Computed values

Compound	Space group	Case	Functional	Remark	Result
PdTaTe₃S	P3m1, #156	-	rev-vdW-DF2	-	density of electronic states g(E) within roughly 0.2 eV on either side of the Fermi level 0.593 states/eV per atom
WSSe	R3m, #160	-	rev-vdW-DF2	-	average volume per atom 19.2 A^3/atom
Sr2PdCu	R3m	-3% biaxial strain in the (11-20) plane, other dimensions held	PBEsol	without LO-TO splitting	highest-frequency Γ mode without LO–TO splitting 221 cm^-1
Rb₆Fr₂TeSe₃	Fmm2, #42	-	PBEsol	-	bulk modulus B 14 GPa